Calculated properties

With AM05, we obtain for YIn<sub>2</sub>Sc<sub>3</sub>O<sub>6</sub> (C2/m, monoclinic) (remark: doubtful: it includes the strain energy of another functional's geometry) a ΔH<sub>mix</sub> relative to YScO<sub>2</sub> (R-3m) and InScO<sub>2</sub> (R-3m) of 23.90 meV atom⁻¹.